Computed values

| Compound | System | Functional | Remark | Greatest depth of the O (below the host's highest atom, negative above it) [Å] | Closest approach of the projectile to any N atom [Å] | Closest approach of the projectile to any Ti atom [Å] |
|---|---|---|---|---|---|---|
| TiN(100) surface without adsorbates | one impact of a neutral 5 eV O atom, incident along the normal, aimed at a point 0.1 Å from the highest Ti atom, on a line that passes 0.10 Å from Ti 0.2 Å below the top and 0.10 Å from N 2.2 Å below the top, slab at 0 K | r²SCAN molecular dynamics | one trajectory, not a mean | -1.18 | 2.46 | 1.20 |